With r2SCAN meta-GGA, we obtain for a neutral Sn interstitial (Sn_i) in ZnSnO3 in R32 (40-atom cell, from the pure elements) (remark: doubtful) an energy of formation of 6.3 eV.

Calculations on a neutral Rh vacancy (13-fold site) in Rh3Al in P4/mbm (32-atom cell, Al-rich) with DFT-LDA (remark: doubtful: it includes the strain energy of another functional's geometry) yield an energy of formation of 1.7 eV.

Calculations on a neutral missing In atom (v_In) (next to 2 As and 2 Sb) in In2B2As3Sb in Cm (48-atom cell, from the pure elements) with DFT (PBEsol) yield an energy of formation of -1.1 eV.

Calculations on a neutral B vacancy in α-CaB2H8 in Fddd (44-atom cell, from the pure elements) with r2SCAN meta-GGA yield an energy of formation of 3.2 eV.

Calculations on a neutral missing Sn atom (v_Sn) (site 1 of 4) in Sn4S3SeTe4 in P3m1 (36-atom cell, from the pure elements) with rVV10 yield an energy of formation of 1.3 eV.

With HSE06+D3(BJ), we obtain for a neutral missing Hf atom (v_Hf) in HfTaSSe3 in P3m1 (24-atom cell, from the pure elements) (remark: doubtful: it includes the strain energy of another functional's geometry) an energy of formation of 8.2 eV.

With MACE-MPA-0 (machine-learned potential), we obtain for a neutral Se-on-As antisite in Sc6As2Te3Se in C2/m (36-atom cell, from the pure elements) an energy of formation of -0.3 eV.

With r²SCAN+D3(BJ), we obtain for a neutral missing Pt atom (v_Pt) (site 4 of 4) in Pt4S3Te5 in P3m1 (36-atom cell, from the pure elements) an energy of formation of 3.1 eV.

With r2SCAN meta-GGA, we obtain for a neutral Ni-on-Sn antisite in FeNiSnO4 in Imma (28-atom cell, from the pure elements) (remark: doubtful: the run may have ended in a false, metastable or unconverged electronic or spin state) an energy of formation of 0.0 eV.

Calculations on a neutral He interstitial (He_i) in glaserite-type Cs3NaMo2O8 (28-atom cell, from the pure elements) with DFT (PBEsol) yield an energy of formation of 0.4 eV.

Calculations on a neutral Ge interstitial (Ge_i) in BaGa2Ge2 in Cmcm (30-atom cell, from the pure elements) with OFR2 (remark: doubtful: it includes the strain energy of another functional's geometry) yield an energy of formation of 1.7 eV.

With MACE-MPA-0 (machine-learned potential), we obtain for a neutral vanadium-on-W antisite defect in V3W in P4/mmm (32-atom cell, W-rich) an energy of formation of 0.3 eV.

Calculations on a neutral Cd-on-Hg antisite defect (Cd_Hg) (site 1 of 3) in Cd3Hg3S5Te in P3m1 (36-atom cell, from the pure elements) with SevenNet-0 (machine-learned potential) yield an energy of formation of -1.0 eV.

With MACE-MPA-0+D3(BJ) (machine-learned potential), we obtain for a neutral Zr-on-Ti antisite (site 2 of 2) in ZrTi2Sn2S10 in P3m1 (45-atom cell, from the pure elements) an energy of formation of -1.0 eV.

With MS-PBEl, we obtain for a neutral missing Li atom (v_Li) in LiSrP in P4/nmm (24-atom cell, from the pure elements) an energy of formation of 1.9 eV.

With HSE06 hybrid DFT, we obtain for a neutral Nb-on-Mo antisite defect (Nb_Mo) (next to 8 Mo) in NbMo8 in I4/mmm (27-atom cell, Nb-rich) (remark: doubtful: it includes the strain energy of another functional's geometry) an energy of formation of -0.5 eV.

Calculations on a neutral Zn-on-Ca antisite defect (Zn_Ca) (12-fold site) in Ca2Ag5Zn2 in P4/mmm (36-atom cell, from the pure elements) with HSE06 hybrid DFT (remark: doubtful: it includes the strain energy of another functional's geometry) yield an energy of formation of 0.3 eV.

Calculations on a neutral Ga vacancy (next to 3 As and 1 Sb) in Ga6P2AsSb3 in P3m1 (36-atom cell, from the pure elements) with DFT (PBEsol) yield an energy of formation of 2.4 eV.

Calculations on a neutral O interstitial (O_i) in V5RuGa2 in P-4m2 (32-atom cell, from the pure elements) with r2SCAN meta-GGA yield an energy of formation of -2.5 eV.

Calculations on a neutral missing Te atom (v_Te) (site 4 of 4) in Pb8STe7 in P-1 (32-atom cell, from the pure elements) with DFT (PBEsol) yield an energy of formation of 2.1 eV.

With PET-OMat-S (machine-learned potential), we obtain for a neutral missing N atom (v_N) (site 1 of 2) in B5N2PAs2 in Cm (30-atom cell, from the pure elements) an energy of formation of 3.9 eV.

Calculations on a neutral O interstitial (O_i) in AlB4N5 in I-4 (30-atom cell, from the pure elements) with HSE06 hybrid DFT yield an energy of formation of 3.6 eV.

With HSE06 hybrid DFT, we obtain for a neutral Cd-on-Te antisite defect (Cd_Te) (next to 4 Hg) in CdHg4Te5 in I-4 (30-atom cell, from the pure elements) (remark: doubtful: it includes the strain energy of another functional's geometry) an energy of formation of 2.6 eV.

Calculations on a neutral missing C atom (v_C) in AgNCO in R-3 (24-atom cell, from the pure elements) with HSE06 hybrid DFT yield an energy of formation of 0.3 eV.

Calculations on a neutral missing Zn atom (v_Zn) (site 1 of 4) in Hf3CuZn8 in Cm (36-atom cell, from the pure elements) with DFT (PBEsol) (remark: doubtful: it relaxed to a cell whose proportions differ from the given one's by over 8%) yield an energy of formation of 0.7 eV.

Calculations on a neutral Ru vacancy in Ca2RuIr3Si4 in P-4m2 (40-atom cell, from the pure elements) with r²SCAN+SOC (remark: doubtful: it includes the strain energy of another functional's geometry) yield an energy of formation of 1.8 eV.

Calculations on a neutral H interstitial (H_i) in CsHgAlF6 in P312 (27-atom cell, from the pure elements) with r2SCAN meta-GGA yield an energy of formation of 0.4 eV.

With DFT (PBEsol), we obtain for a neutral Pt vacancy (next to 2 Pd, 8 Pt and 2 V) in VPt6Pd in P4/mmm (32-atom cell, from the pure elements) an energy of formation of 1.6 eV.

Calculations on a neutral Sn-on-Se antisite (site 7 of 8) in a sheet of Zr2TaSnSe8 (36-atom cell, from the pure elements) with DFT (PBEsol) yield an energy of formation of 1.0 eV.

With r2SCAN meta-GGA, we obtain for a neutral H interstitial (H_i) in CaZn in Cmcm (24-atom cell, Ca-rich) an energy of formation of -0.4 eV.

Calculations on a neutral missing Ga atom (v_Ga) (5-fold site) in SrRhGa3 in I4mm (25-atom cell, from the pure elements) with r2SCAN meta-GGA yield an energy of formation of 1.6 eV.

Calculations on a neutral O interstitial (O_i) in K2NaInBr4 in P2/m (32-atom cell, from the pure elements) with HSE06 hybrid DFT (remark: doubtful: it includes the strain energy of another functional's geometry) yield an energy of formation of -0.2 eV.